Ga2Al6As6BiSb (No. 8) by PET-MAD-S 1.6 (machine-learned potential) → Θ_D (elastic) 314.7 K
Pd2Cu2Sn (No. 12) by PBEsol → Θ_D (elastic) 242.7 K
hafnium titanate (No. 109) by HSE06 → Θ_D (elastic) 580.8 K
Ta2W3CrN6 (No. 12) by PET-OMat-S (machine-learned potential) → Θ_D (elastic) 594.0 K
Ca2PdIn (P4/mmm) by PBEsol → Θ_D (elastic) 233.9 K
PtSTe (No. 8) by rVV10 → Θ_D (elastic) 204.1 K
Mg2LaPt (No. 63) by SevenNet-l3i5 (machine-learned potential) → Θ_D (elastic) 172.9 K
FrAgS (No. 63) by PBEsol → Θ_D (elastic) 99.49 K
Pd2CuAl (No. 47) by PBEsol (remark: doubtful: it relaxed to a cell whose proportions differ from the given one's by over 8%) → Θ_D (elastic) 334.0 K
Cs2AuP (No. 63) by PET-OMat-S+D3(BJ) (machine-learned potential) → Θ_D (elastic) 111.6 K
BaAl3GaO7 (P63) by r2SCAN → Θ_D (elastic) 627.9 K
SrCaTa2N2O4 (No. 6) by MACE-MPA-0 (machine-learned potential) → Θ_D (elastic) 445.1 K
Mg5HgO6 (No. 12) by MACE-MPA-0+D3(BJ) (machine-learned potential) → Θ_D (elastic) 579.9 K
Cs4Ca4AsPSb2 (No. 107) by r2SCAN → Θ_D (elastic) 164.7 K
YIn2Sc3Pd6 (No. 71) by r2SCAN → Θ_D (elastic) 260.2 K
VPdAu (I4mm) by r2SCAN → Θ_D (elastic) 301.5 K
Ac3La (No. 221) by MACE-MPA-0 (machine-learned potential) → Θ_D (elastic) 146.1 K
Mg4In2AsPN8 (No. 6) by r2SCAN → Θ_D (elastic) 598.1 K
CsTlTaCl6 (No. 156) by r2SCAN → Θ_D (elastic) 133.0 K
Zr3Pt3Zn2Ga (No. 38) by PET-MAD-S 1.6 (machine-learned potential) → Θ_D (elastic) 288.2 K
NaCu3ZrTe2S2 (No. 35) by r2SCAN → Θ_D (elastic) 224.0 K
YAgTiS4 (No. 74) by PET-OMat-S (machine-learned potential) → Θ_D (elastic) 283.4 K
MgTl2SiTe3Se (No. 8) by HSE06 → Θ_D (elastic) 139.7 K
K2CdGeSe4 (I-42m) by PBEsol → Θ_D (elastic) 183.0 K
Ga2PSb (No. 31) by r2SCAN → Θ_D (elastic) 333.7 K
Pb2CdTe3 (No. 71) by PBEsol → Θ_D (elastic) 172.7 K
LaInZnTe3 (No. 11) by r2SCAN → Θ_D (elastic) 154.9 K
HfTi2Se (Cmcm) by PBEsol → Θ_D (elastic) 377.4 K
NiAuSnBi (No. 156) by PBEsol → Θ_D (elastic) 202.8 K
Fe3Co8Pd2 (C2/m) by EAM (force field) → Θ_D (elastic) 340.7 K
Sc4CS3 (No. 65) by r2SCAN → Θ_D (elastic) 617.8 K
MgHf2O5 (No. 63) by SevenNet-0 (machine-learned potential) → Θ_D (elastic) 404.1 K